AuPt5Si (P4/mmm) / DFT-r2SCAN / Im ε_inter at ħω = 0.5 eV: 69 / Im ε_inter at ħω = 0.75 eV: 38 / Im ε_inter at ħω = 1 eV: 27 / Im ε_inter at ħω = 1.25 eV: 23 / Im ε_inter at ħω = 1.5 eV: 23 / Im ε_inter at ħω = 2 eV: 19
Au2Y2Ca (P4/mbm) / DFT-r2SCAN / Im ε_inter at ħω = 3 eV: 4.0 / Im ε_inter at ħω = 5 eV: 6.3
ZnMg5La6 (Cmmm) / DFT-r2SCAN / Im ε_inter at ħω = 3 eV: 9.1 / Im ε_inter at ħω = 5 eV: 5.1
CaLaRh2Al4 (Amm2) / DFT-r2SCAN / Im ε_inter at ħω = 0.5 eV: 80 / Im ε_inter at ħω = 0.75 eV: 48 / Im ε_inter at ħω = 1 eV: 35 / Im ε_inter at ħω = 1.25 eV: 27 / Im ε_inter at ħω = 1.5 eV: 18 / Im ε_inter at ħω = 2 eV: 12
Bi4Rh2Mg (R-3m) / r2SCAN+rVV10 / Im ε_inter at ħω = 3 eV: 13 / Im ε_inter at ħω = 5 eV: 8.3
Al8TaHf3 (R3m) / DFT-r2SCAN / Im ε_inter at ħω = 3 eV: 18 / Im ε_inter at ħω = 5 eV: 11
Ag3TiTe4 (P-43m) / r2SCAN+rVV10 / Im ε_inter at ħω = 3 eV: 6.3 / Im ε_inter at ħω = 5 eV: 4.4
SnNiY2 (P2_1/m) / DFT-r2SCAN / Im ε_inter at ħω = 0.5 eV: 29 / Im ε_inter at ħω = 0.75 eV: 31 / Im ε_inter at ħω = 1 eV: 36 / Im ε_inter at ħω = 1.25 eV: 27 / Im ε_inter at ħω = 1.5 eV: 20 / Im ε_inter at ħω = 2 eV: 19
La2MgNi4Sb3 (P-4m2) / DFT-r2SCAN / Im ε_inter at ħω = 0.5 eV: 60 / Im ε_inter at ħω = 0.75 eV: 29 / Im ε_inter at ħω = 1 eV: 21 / Im ε_inter at ħω = 1.25 eV: 16 / Im ε_inter at ħω = 1.5 eV: 13 / Im ε_inter at ħω = 2 eV: 15
NbTa2Ge6 (C222) / DFT-r2SCAN / Im ε_inter at ħω = 0.5 eV: 40 / Im ε_inter at ħω = 0.75 eV: 29 / Im ε_inter at ħω = 1 eV: 29 / Im ε_inter at ħω = 1.25 eV: 22 / Im ε_inter at ħω = 1.5 eV: 19 / Im ε_inter at ħω = 2 eV: 33
NbLaGe (P4/nmm) / DFT-r2SCAN / Im ε_inter at ħω = 3 eV: 14 / Im ε_inter at ħω = 5 eV: 8.1
Bi4Sc2Ca3 (C2/m) / r2SCAN+rVV10 / Im ε_inter at ħω = 3 eV: 12 / Im ε_inter at ħω = 5 eV: 8.7
Zn2HfCa (P4/mmm) / DFT-r2SCAN / Im ε_inter at ħω = 0.5 eV: 12 / Im ε_inter at ħω = 0.75 eV: 29 / Im ε_inter at ħω = 1 eV: 26 / Im ε_inter at ħω = 1.25 eV: 22 / Im ε_inter at ħω = 1.5 eV: 20 / Im ε_inter at ħω = 2 eV: 19
In2CuLa8 (C2/m) / DFT-r2SCAN / Im ε_inter at ħω = 3 eV: 9.9 / Im ε_inter at ħω = 5 eV: 4.6
Mg2YbSb2 (P-3m1) / r2SCAN+rVV10 / Im ε_inter at ħω = 0.5 eV: 5.1 / Im ε_inter at ħω = 0.75 eV: 3.3 / Im ε_inter at ħω = 1 eV: 2.3 / Im ε_inter at ħω = 1.25 eV: 3.0 / Im ε_inter at ħω = 1.5 eV: 3.0 / Im ε_inter at ħω = 2 eV: 2.9
Ga2ZnAuCa (Imm2) / DFT-r2SCAN / Im ε_inter at ħω = 3 eV: 12 / Im ε_inter at ħω = 5 eV: 5.9